DFT results

CH3CCH* dissociation to CH3CC* + H* at the (10-11) surface of ruthenium | rev-vdW-DF2 (remark: not checked against measurements) | energy change of the surface reaction, each species adsorbed on its own: -0.39 eV
gas-phase dissociative ionization e⁻ + Mo(CO)4(PMe3) → Mo(CO)3(PMe3) + CO⁺ + 2 e⁻ | r2SCAN-D4//ωB97X-D3(BJ) (remark: not checked against measurements) | thermochemical threshold at 0 K: 15.65 eV
neutral He atom interacting with a neutral Sn atom in vacuum, lowest state found, referenced to the free atoms | scalar-relativistic PBE0 (remark: not checked against measurements) | pair potential V(r) at r = 0.35 Å: 604.0 eV | pair potential V(r) at r = 0.4 Å: 427.3 eV | pair potential V(r) at r = 0.45 Å: 310.9 eV | pair potential V(r) at r = 0.5 Å: 232.3 eV | pair potential V(r) at r = 0.6 Å: 138.7 eV | pair potential V(r) at r = 0.7 Å: 87.26 eV
Si(001) surface with a 2×1 surface unit cell and Cl termination, reaction GeH2(g) + Cl* → GeH2Cl* (insertion in a surface bond) at a surface Ge atom next to Si, surface cell area 2.36 nm² | r2SCAN+rVV10 | difference in zero-point energy between the transition state and the adsorbed state: -0.01 eV | ZPE correction to the apparent activation barrier, measured from the separated reactants: 0.10 eV | zero-point correction to E_ads before reaction: 0.11 eV | difference in zero-point energy between the product and the separated reactants (product minus reactants): 0.16 eV
gaseous P(OMe), name: methoxophosphorus | ωB97X-D3(BJ) | Hirshfeld charge on P: 0.07 e | charge on the MeO ligand from Hirshfeld population analysis: -0.07 e | Hirshfeld spin population on the P atom: 1.73 | Hirshfeld spin population on the methoxy ligand: 0.28
SiICH3* → CH3* + SiI* over the Si-terminated (011) facet of PtSi (b < a < c) | harmonic transition-state theory on RPBE//rev-vdW-DF2 | log10(k_1/s⁻¹), forward step, T = 200 °C: 1.1 | log10(k_1/s⁻¹), forward step, T = 300 °C: 3.1 | log10(k_1/s⁻¹), forward step, T = 400 °C: 4.5 | 300 °C reverse rate constant per site at unit coverages, log10(k/s⁻¹): -1.2
Pca2_1 HfO2 (111) slab in vacuum (5 cation layers), polar direction c, strained -3% along both in-plane directions, compensating ions added per 42 Å² cell: 1 OH⁻ on the positive side, 1 H⁺ on the negative side | one-shot HSE06 on r2SCAN+rVV10 orbitals and geometries (remark: not checked against measurements; rough, as the bare film leaves this phase) | E_ads per charge pair put on the faces of the bare film by taking up H2O (negative if favourable): -1.726 eV
As in place of one N atom 4.8 Å below the N-terminated ε-TaN(10-11) surface | RPBE on rescaled rev-vdW-DF2 geometries (remark: the same calculation in rev-vdW-DF2 missed its lab check on pure metals) | substitution energy (As taken from gaseous AsH3 minus 3/2 H2, N returned to gaseous NH3 minus 3/2 H2): 4.38 eV
the gas-phase reaction Zr(MeCp)2Me(OMe) + HF → Zr(MeCp)MeF(OMe) + MeCpH | r2SCAN-D4//PBE0-D3(BJ) (remark: not checked against measurements) | heat of reaction at 298 K (ΔH, negative if exothermic): -41.5 kJ mol⁻¹
electron-impact ion-pair formation from gas-phase HfCl(OH)2 yielding HfCl(OH)⁺ and OH⁻ | PBE0-D3(BJ)//ωB97X-D3(BJ) (remark: not checked against measurements) | thermochemical threshold at 0 K: 10.89 eV
amorphous Al2O3 with 7.2 OH per nm², reaction O-H* + Zr(NMe2)4 → O-Zr(NMe2)3* + HNMe2 (Zr(NMe2)4 = tetrakis(dimethylamido)zirconium), 1.11 nm² cell | optB88-vdW//r2SCAN+rVV10 (remark: r2SCAN+rVV10 missed its lab check on barriers; crowded by its periodic images; includes a surface proton's move; one patch of a glass that a learned potential made; the slab has a lower form) | E_a from the adsorbed state: 0.21 eV
tetragonal P42/nmc ZrO2 with La and Ta substituting 6.25% and 6.25% of the cations, respectively, coherent with the (001) plane of the polar phase at 0% biaxial strain, in its own most stable orientation, one SQS supercell (Zr28La2Ta2O64) | r2SCAN+rVV10 | density: 6.349 g/cm3 | effective frequency of the polar phonons: 189 cm⁻¹